| formula | theory | remark | result |
|---|---|---|---|
| amorphous (SiO2)0.974(B2O3)0.026 | r2SCAN meta-GGA | a learned potential made the glass | static dielectric constant 3.73 |
| amorphous (TiO2)0.675(Ta2O5)0.25(BaO)0.075 | r2SCAN with HSE06's shift | a learned potential made the glass | calculated Tauc gap energy ET 4.16 eV; refractive index at a wavelength of 633 nm 2.240 |